Computed values

Ga2Tm3Ge3 (space group No. 63) / DFT-r2SCAN (remark: 4f moments left out) / total magnetic moment per atom: 0.00 μB/atom
Sr2ZnTeO6 (space group P21/c), temperature: 300 / Boltzmann equation in PET-MAD, on a structure that the potential relaxed and DFT didn't / mean LTC at 300 K (phonon Boltzmann equation, machine-learned force field): 2.81 W/mK / largest eigenvalue of the κ_l tensor at 300 K (MLIP + BTE): 2.89 W/mK / phonon thermal conductivity κ_ph in the direction where it is lowest, from the Boltzmann equation with an ML potential at 300 K: 2.68 W/mK / anisotropy factor κ_lat(max)/κ_lat(min) at T = 300 K from the BTE with MLIP force constants: 1.08 / isotopically pure mean κ_L at 300 K (MLIP, BTE): 2.82 W/mK / average phonon linewidth-to-frequency ratio at 300 K from the Boltzmann transport equation with a machine-learned interatomic potential: 3.4 %
Os2TaTi (space group No. 225) / PET-OMAD, Reuss's bound at 300 K (on a structure that the potential relaxed and DFT didn't) / bulk modulus in the Reuss approximation at 300 K computed with a machine-learned force field: 253 GPa
KHoTi2O6 (space group Cmmm) / DFT-r2SCAN / V/N: 11.4 A^3/atom
NaH (space group Fm-3m) / r²SCAN+rVV10 / total magnetic moment per atom: 0.00 μB/atom
SnSiP (space group No. 164) / DFT-r2SCAN / transport spin polarisation P_t (negative for minority spin): 0.0 % / lowest plasma frequency ω_p along any direction: 0.79 eV / intraband plasma frequency maximised over crystal directions: 6.00 eV / bulk resistivity times mean free path, ρ_0λ: 21.8 10⁻¹⁶ Ω m² / ρ × λ (best axis): 14.8 10⁻¹⁶ Ω m² / resistivity scaling figure of merit ρ_0 × λ (worst axis): 375.6 10⁻¹⁶ Ω m²
Cs2GaBiH2 (space group Imm2) / r²SCAN+rVV10 / mass density: 5.38 g/cm^3 / energy above the convex hull of competing phases: -40 meV per atom / energy of cohesion: 2.41 eV/atom
KIn(SeO4)2 (space group R-3) / DFT-r2SCAN / total magnetic moment per atom: 0.00 μB/atom